Relaxed structures from a DFT study of HI adsorbed on Al/Sc-terminated Al3Sc(111) precovered with 6.0 I per nm²

They can include metastable forms and reference structures, such as a clean host or a free molecule. Learned potentials proposed many of the starting structures, and made any amorphous part.

A slab (Al48HI8Sc16), relaxed in rev-vdW-DF2 with the first 32 atoms held:
73
Lattice="11.5808 0 0 -5.7904 10.0292 0 0 0 27.5" pbc="T T F"
Sc 0 0 6
Al 2.895 0 6
Sc 5.79 0 6
Al 8.686 0 6
Al -1.448 2.507 6
Al 1.448 2.507 6
Al 4.343 2.507 6
Al 7.238 2.507 6
Sc -2.895 5.015 6
Al 0 5.015 6
Sc 2.895 5.015 6
Al 5.79 5.015 6
Al -4.343 7.522 6
Al -1.448 7.522 6
Al 1.448 7.522 6
Al 4.343 7.522 6
Al 1.448 0.836 8.364
Al 4.343 0.836 8.364
Al 7.238 0.836 8.364
Al 10.133 0.836 8.364
Sc 0 3.343 8.364
Al 2.895 3.343 8.364
Sc 5.79 3.343 8.364
Al 8.686 3.343 8.364
Al -1.448 5.85 8.364
Al 1.448 5.85 8.364
Al 4.343 5.85 8.364
Al 7.238 5.85 8.364
Sc -2.895 8.358 8.364
Al 0 8.358 8.364
Sc 2.895 8.358 8.364
Al 5.79 8.358 8.364
Sc 2.884 1.647 10.745
Al -0.004 1.663 10.715
Al 5.776 1.674 10.708
Al -1.467 4.176 10.722
Al 7.248 4.169 10.717
Al 2.882 6.666 10.723
Al -4.372 9.196 10.714
Al -1.445 9.188 10.675
Al 1.435 9.192 10.694
Sc 8.677 1.673 10.805
Al 1.455 4.185 10.751
Al 4.337 4.163 10.793
Al -2.904 6.701 10.804
Sc -0.007 6.68 10.796
Sc 5.781 6.673 10.789
Al 4.315 9.184 10.808
Al -1.363 2.549 13.094
Al 4.359 2.486 13.085
Al 7.13 2.495 13.15
Al 1.427 2.558 13.097
Al -0.032 4.94 13.117
Al 5.81 4.909 13.095
Al -4.347 7.587 13.102
Al -1.47 7.583 13.128
Al 1.498 7.593 13.094
Al 4.269 7.556 13.1
Al -2.874 9.951 13.084
Sc -0.021 10.021 13.088
Sc 0.004 0.025 13.164
Sc 2.895 5.026 13.248
Sc 8.676 5.001 13.164
Al 2.817 10.018 13.152
I 1.707 1.059 15.486
I 8.672 3.067 15.507
I -3.058 6.867 15.517
I 4.16 9.236 15.53
I 4.768 5.124 15.583
I 1.029 5.681 15.558
I 0.004 9.861 15.873
H 4.713 1.545 17.543
I 4.018 2.458 18.732

A slab (Al48HI8Sc16), relaxed in rev-vdW-DF2 with the first 32 atoms held:
73
Lattice="11.5808 0 0 -5.7904 10.0292 0 0 0 27.5" pbc="T T F"
Sc 0 0 6
Al 2.895 0 6
Sc 5.79 0 6
Al 8.686 0 6
Al -1.448 2.507 6
Al 1.448 2.507 6
Al 4.343 2.507 6
Al 7.238 2.507 6
Sc -2.895 5.015 6
Al 0 5.015 6
Sc 2.895 5.015 6
Al 5.79 5.015 6
Al -4.343 7.522 6
Al -1.448 7.522 6
Al 1.448 7.522 6
Al 4.343 7.522 6
Al 1.448 0.836 8.364
Al 4.343 0.836 8.364
Al 7.238 0.836 8.364
Al 10.133 0.836 8.364
Sc 0 3.343 8.364
Al 2.895 3.343 8.364
Sc 5.79 3.343 8.364
Al 8.686 3.343 8.364
Al -1.448 5.85 8.364
Al 1.448 5.85 8.364
Al 4.343 5.85 8.364
Al 7.238 5.85 8.364
Sc -2.895 8.358 8.364
Al 0 8.358 8.364
Sc 2.895 8.358 8.364
Al 5.79 8.358 8.364
Al 0.012 1.667 10.715
Al 1.435 4.189 10.707
Al 4.336 4.189 10.694
Al 7.247 4.198 10.727
Sc 0.015 6.708 10.748
Al 2.899 6.684 10.673
Al -4.349 9.208 10.718
Al -1.442 9.199 10.719
Al 1.43 9.22 10.715
Sc 2.888 1.676 10.8
Al 5.786 1.696 10.805
Sc 8.695 1.687 10.788
Al -1.439 4.192 10.791
Al -2.897 6.676 10.754
Sc 5.791 6.695 10.803
Al 4.321 9.191 10.804
Sc 0.011 0.012 13.148
Al -1.344 2.54 13.108
Al 1.401 2.599 13.139
Al 4.316 2.58 13.133
Al 7.168 2.552 13.101
Al 5.753 4.933 13.105
Al 0.015 5.006 13.081
Sc 2.886 5.034 13.092
Al -1.498 7.51 13.109
Al 1.526 7.548 13.076
Al 4.281 7.506 13.131
Al -4.286 7.582 13.115
Al -2.886 9.933 13.095
Al 2.834 10.007 13.105
Sc -0.018 10.017 13.179
Sc 8.677 5 13.252
I 1.685 0.965 15.497
I -0.069 8.026 15.503
I 4.147 9.167 15.49
I 5.643 1.825 15.561
I 9.527 3.317 15.61
I 7.141 6.259 15.553
I 2.925 5.081 15.846
H 7.12 0.78 17.622
I 7.964 0.294 18.941

A slab (Al48HI8Sc16), relaxed in rev-vdW-DF2 with the first 32 atoms held:
73
Lattice="11.5808 0 0 -5.7904 10.0292 0 0 0 27.5" pbc="T T F"
Sc 0 0 6
Al 2.895 0 6
Sc 5.79 0 6
Al 8.686 0 6
Al -1.448 2.507 6
Al 1.448 2.507 6
Al 4.343 2.507 6
Al 7.238 2.507 6
Sc -2.895 5.015 6
Al 0 5.015 6
Sc 2.895 5.015 6
Al 5.79 5.015 6
Al -4.343 7.522 6
Al -1.448 7.522 6
Al 1.448 7.522 6
Al 4.343 7.522 6
Al 1.448 0.836 8.364
Al 4.343 0.836 8.364
Al 7.238 0.836 8.364
Al 10.133 0.836 8.364
Sc 0 3.343 8.364
Al 2.895 3.343 8.364
Sc 5.79 3.343 8.364
Al 8.686 3.343 8.364
Al -1.448 5.85 8.364
Al 1.448 5.85 8.364
Al 4.343 5.85 8.364
Al 7.238 5.85 8.364
Sc -2.895 8.358 8.364
Al 0 8.358 8.364
Sc 2.895 8.358 8.364
Al 5.79 8.358 8.364
Al 0.013 1.67 10.717
Al 1.438 4.191 10.71
Al 4.34 4.189 10.694
Al 7.25 4.199 10.722
Sc 0.016 6.709 10.745
Al 2.901 6.687 10.674
Al -4.351 9.212 10.722
Al -1.443 9.201 10.715
Al 1.431 9.22 10.715
Sc 2.889 1.678 10.806
Al 5.785 1.7 10.808
Sc 8.694 1.688 10.785
Al -1.436 4.195 10.791
Al -2.898 6.679 10.755
Sc 5.791 6.694 10.801
Al 4.325 9.196 10.802
Al 7.175 2.547 13.107
Al -1.343 2.55 13.089
Al 5.762 4.922 13.077
Al 0.026 5.014 13.09
Sc 2.898 5.041 13.085
Al -1.498 7.515 13.097
Al 1.526 7.545 13.08
Al 4.276 7.522 13.123
Al -4.299 7.591 13.123
Al -2.891 9.933 13.093
Al 2.832 10.007 13.104
Sc 0.005 0.021 13.164
Al 1.405 2.614 13.156
Al 4.312 2.575 13.153
Sc -0.022 10.012 13.168
Sc 8.672 5.012 13.251
I 1.656 1.016 15.511
I 5.603 1.794 15.537
I -0.04 8.006 15.491
I 4.101 9.251 15.516
I 9.45 3.298 15.575
I 7.245 6.361 15.575
I 3.148 5.153 15.843
I 0.489 4.91 18.522
H -0.627 4.832 19.714

A slab (Al48HI8Sc16), relaxed in rev-vdW-DF2 with the first 32 atoms held:
73
Lattice="11.5808 0 0 -5.7904 10.0292 0 0 0 27.5" pbc="T T F"
Sc 0 0 6
Al 2.895 0 6
Sc 5.79 0 6
Al 8.686 0 6
Al -1.448 2.507 6
Al 1.448 2.507 6
Al 4.343 2.507 6
Al 7.238 2.507 6
Sc -2.895 5.015 6
Al 0 5.015 6
Sc 2.895 5.015 6
Al 5.79 5.015 6
Al -4.343 7.522 6
Al -1.448 7.522 6
Al 1.448 7.522 6
Al 4.343 7.522 6
Al 1.448 0.836 8.364
Al 4.343 0.836 8.364
Al 7.238 0.836 8.364
Al 10.133 0.836 8.364
Sc 0 3.343 8.364
Al 2.895 3.343 8.364
Sc 5.79 3.343 8.364
Al 8.686 3.343 8.364
Al -1.448 5.85 8.364
Al 1.448 5.85 8.364
Al 4.343 5.85 8.364
Al 7.238 5.85 8.364
Sc -2.895 8.358 8.364
Al 0 8.358 8.364
Sc 2.895 8.358 8.364
Al 5.79 8.358 8.364
Al -0.013 1.651 10.723
Al -1.46 4.177 10.694
Al 4.314 4.18 10.714
Al 7.241 4.173 10.675
Al -2.909 6.689 10.708
Al 2.892 6.678 10.715
Sc 5.779 6.661 10.745
Al -1.437 9.183 10.717
Al 1.428 9.191 10.721
Sc 2.886 1.658 10.787
Al 5.782 1.687 10.804
Sc 8.679 1.665 10.796
Al 1.42 4.169 10.809
Sc -0.008 6.687 10.806
Al -4.349 9.177 10.792
Al 4.35 9.2 10.751
Al 1.376 2.54 13.101
Al -1.396 2.579 13.093
Al 4.336 2.572 13.101
Al 7.216 2.568 13.129
Al 5.812 4.936 13.085
Sc 8.664 5.007 13.087
Al -4.327 7.5 13.086
Al 1.533 7.564 13.093
Al 4.323 7.572 13.098
Al -2.875 9.923 13.094
Al 2.864 9.955 13.117
Sc 0 0.011 13.248
Al -0.079 5.003 13.154
Sc 2.899 5.04 13.164
Al -1.556 7.51 13.152
Sc -0.009 10.015 13.163
I 5.633 1.854 15.515
I 1.262 4.229 15.53
I 4.604 6.071 15.486
I -0.018 8.083 15.507
I 1.873 0.122 15.58
I 9.715 0.665 15.557
I 8.689 4.846 15.873
H 7.626 6.554 17.533
I 6.944 7.481 18.719

A slab (Al48HI8Sc16), relaxed in rev-vdW-DF2 with the first 32 atoms held:
73
Lattice="11.5808 0 0 -5.7904 10.0292 0 0 0 27.5" pbc="T T F"
Sc 0 0 6
Al 2.895 0 6
Sc 5.79 0 6
Al 8.686 0 6
Al -1.448 2.507 6
Al 1.448 2.507 6
Al 4.343 2.507 6
Al 7.238 2.507 6
Sc -2.895 5.015 6
Al 0 5.015 6
Sc 2.895 5.015 6
Al 5.79 5.015 6
Al -4.343 7.522 6
Al -1.448 7.522 6
Al 1.448 7.522 6
Al 4.343 7.522 6
Al 1.448 0.836 8.364
Al 4.343 0.836 8.364
Al 7.238 0.836 8.364
Al 10.133 0.836 8.364
Sc 0 3.343 8.364
Al 2.895 3.343 8.364
Sc 5.79 3.343 8.364
Al 8.686 3.343 8.364
Al -1.448 5.85 8.364
Al 1.448 5.85 8.364
Al 4.343 5.85 8.364
Al 7.238 5.85 8.364
Sc -2.895 8.358 8.364
Al 0 8.358 8.364
Sc 2.895 8.358 8.364
Al 5.79 8.358 8.364
Al 0.012 1.672 10.664
Al -1.464 4.216 10.715
Al 4.332 4.189 10.716
Al 7.253 4.177 10.722
Al 2.903 6.656 10.698
Al -4.345 9.208 10.692
Al -1.45 9.207 10.722
Al 4.312 9.189 10.737
Sc 2.906 1.683 10.775
Al 5.797 1.651 10.759
Sc 8.712 1.686 10.768
Al 1.415 4.166 10.812
Al -2.9 6.716 10.804
Sc 0.015 6.712 10.801
Sc 5.788 6.68 10.79
Al 1.431 9.216 10.764
Sc 11.551 0.028 13.02
Al -1.333 2.581 13.03
Al 8.625 0.021 13.143
Al 7.183 2.477 13.137
Al 4.386 2.56 13.09
Al 5.789 4.909 13.068
Al -0.07 5.028 13.135
Al 4.3 7.547 13.092
Al -1.523 7.576 13.124
Al 1.572 7.57 13.106
Al -2.983 9.963 13.12
Al 1.401 2.448 13.166
Sc 2.886 5.012 13.155
Sc 8.661 5.033 13.176
Al -4.399 7.617 13.152
Sc -0.039 10.012 13.236
I 8.48 3.176 15.513
I 1.214 4.14 15.534
I 4.615 5.806 15.493
I 4.385 1.377 15.595
I -3.188 6.919 15.555
I 0.626 8.213 15.586
I 4.473 9.833 15.551
H 2.415 0.327 17.224
I -4.234 9.907 18.548
